Simulation summary

According to optB88-vdW//rev-vdW-DF2, the C2 adsorbate on Rh(100) (remark: the same calculation in rev-vdW-DF2 missed its lab check) has an E_f (vs. CH4(g), H2(g)) of 3.18 eV.